Crystal	Symmetry	Theory	Remark	Result
alpha-Na2PtO3	#15	r²SCAN + spin-orbit coupling	-	equilibrium electron-hole pair density of the undoped crystal at 900 K 8.3e+15 cm⁻³
SnNb3S6	#182	HSE06 + spin-orbit coupling	-	equilibrium electron-hole pair density of the undoped crystal at 300 K 3e+21 cm⁻³; equilibrium electron-hole pair density of the undoped crystal at 600 K 3e+21 cm⁻³; equilibrium electron-hole pair density of the undoped crystal at 900 K 3e+21 cm⁻³
RbAuBr3	C2/m	r²SCAN + spin-orbit coupling	The undoped crystal's own electrons and holes change the coefficient by 10 μV/K or more up to 10¹⁹ per cm³ at 600 K and up to 10²⁰ at 900 K, and the second set's often at heavier doping and lower temperature too. Those values, of which some even have their sign reversed, hang on the gap, and on giving electrons and holes the same relaxation time. r2SCAN usually makes a gap too narrow. HSE06 gives these bands a gap of 0.76 eV	equilibrium electron-hole pair density of the undoped crystal at 300 K 1e+16 cm⁻³; equilibrium electron-hole pair density of the undoped crystal at 600 K 1.4e+18 cm⁻³; equilibrium electron-hole pair density of the undoped crystal at 900 K 9.7e+18 cm⁻³
YRh3Si2	#74	r²SCAN + spin-orbit coupling	The undoped crystal's own electrons and holes change the coefficient by 10 μV/K or more up to 10²¹ per cm³ at 300 K, up to 10²¹ at 600 K and up to 10²¹ at 900 K, and the second set's often at heavier doping and lower temperature too. Those values hang on the overlap, and on giving electrons and holes the same relaxation time	equilibrium electron-hole pair density of the undoped crystal at 300 K 7.9e+20 cm⁻³; equilibrium electron-hole pair density of the undoped crystal at 600 K 8.6e+20 cm⁻³; equilibrium electron-hole pair density of the undoped crystal at 900 K 9.9e+20 cm⁻³
HfGeTe4	#36	r²SCAN + spin-orbit coupling	The undoped crystal's own electrons and holes change the coefficient by 10 μV/K or more up to 10¹⁸ per cm³ at 600 K and up to 10¹⁹ at 900 K, and the second set's often at heavier doping and lower temperature too. Those values hang on the gap, and on giving electrons and holes the same relaxation time. r2SCAN usually makes a gap too narrow. HSE06 gives these bands a gap of 0.64 eV	equilibrium electron-hole pair density of the undoped crystal at 300 K 4.5e+15 cm⁻³; equilibrium electron-hole pair density of the undoped crystal at 600 K 8.2e+17 cm⁻³; equilibrium electron-hole pair density of the undoped crystal at 900 K 7.2e+18 cm⁻³
BaSe3	P-421m	HSE06 + spin-orbit coupling	-	equilibrium electron-hole pair density of the undoped crystal at 900 K 2.2e+15 cm⁻³
CaSn2Se3	#71	r²SCAN + spin-orbit coupling	The undoped crystal's own electrons and holes change the coefficient by 10 μV/K or more up to 10¹⁹ per cm³ at 900 K, and the second set's often at heavier doping and lower temperature too. Those values hang on the gap, and on giving electrons and holes the same relaxation time. r2SCAN usually makes a gap too narrow. HSE06 gives these bands a gap of 0.72 eV	equilibrium electron-hole pair density of the undoped crystal at 300 K 1.1e+14 cm⁻³; equilibrium electron-hole pair density of the undoped crystal at 600 K 9.3e+16 cm⁻³; equilibrium electron-hole pair density of the undoped crystal at 900 K 1.4e+18 cm⁻³
KAg2SbS4	I-42m	HSE06 + spin-orbit coupling	-	equilibrium electron-hole pair density of the undoped crystal at 600 K 7.7e+13 cm⁻³; equilibrium electron-hole pair density of the undoped crystal at 900 K 1e+16 cm⁻³
Sm3TlC	#221	r²SCAN + spin-orbit coupling	The undoped crystal's own electrons and holes change the coefficient by 10 μV/K or more up to 10²⁰ per cm³ at 300 K, up to 10²¹ at 600 K and up to 10²¹ at 900 K, and the second set's often at heavier doping and lower temperature too. Those values hang on the overlap, and on giving electrons and holes the same relaxation time. r2SCAN can close a real gap. In the DFT code and without spin-orbit coupling, HSE06 gives these bands no gap	equilibrium electron-hole pair density of the undoped crystal at 300 K 1.8e+20 cm⁻³; equilibrium electron-hole pair density of the undoped crystal at 600 K 3.5e+20 cm⁻³; equilibrium electron-hole pair density of the undoped crystal at 900 K 5.8e+20 cm⁻³
CdSnSbAs	#9	r²SCAN + spin-orbit coupling	The undoped crystal's own electrons and holes change the coefficient by 10 μV/K or more up to 10¹⁹ per cm³ at 300 K, up to 10¹⁹ at 600 K and up to 10²⁰ at 900 K, and the second set's often at heavier doping and lower temperature too. Those values, of which some even have their sign reversed, hang on the gap, and on giving electrons and holes the same relaxation time. r2SCAN usually makes a gap too narrow. HSE06 gives these bands a gap of 0.09 eV	equilibrium electron-hole pair density of the undoped crystal at 300 K 5.1e+17 cm⁻³; equilibrium electron-hole pair density of the undoped crystal at 600 K 2.2e+18 cm⁻³; equilibrium electron-hole pair density of the undoped crystal at 900 K 5.9e+18 cm⁻³
CoP2	P21/c	HSE06 + spin-orbit coupling	-	equilibrium electron-hole pair density of the undoped crystal at 600 K 9.1e+16 cm⁻³; equilibrium electron-hole pair density of the undoped crystal at 900 K 2.4e+18 cm⁻³
stannite-type silver zinc tin sulfide	-	HSE06 + spin-orbit coupling	-	equilibrium electron-hole pair density of the undoped crystal at 900 K 1.2e+16 cm⁻³
Cd2P3Cl	#15	HSE06 + spin-orbit coupling	-	equilibrium electron-hole pair density of the undoped crystal at 900 K 4.8e+14 cm⁻³
Cd4OS3	Pmn21	r²SCAN + spin-orbit coupling	The undoped crystal's own electrons and holes change the coefficient by 10 μV/K or more up to 10¹⁸ per cm³ at 900 K, and the second set's often at heavier doping and lower temperature too. Those values hang on the gap, and on giving electrons and holes the same relaxation time. r2SCAN usually makes a gap too narrow. HSE06 gives these bands a gap of 1.77 eV	equilibrium electron-hole pair density of the undoped crystal at 600 K 4.6e+14 cm⁻³; equilibrium electron-hole pair density of the undoped crystal at 900 K 3.9e+16 cm⁻³
orthorhombic germanium monosulfide	-	HSE06 + spin-orbit coupling	-	equilibrium electron-hole pair density of the undoped crystal at 900 K 4.9e+15 cm⁻³
Al2GeTe	I-42d	r²SCAN + spin-orbit coupling	-	equilibrium electron-hole pair density of the undoped crystal at 600 K 4.1e+14 cm⁻³; equilibrium electron-hole pair density of the undoped crystal at 900 K 4.7e+16 cm⁻³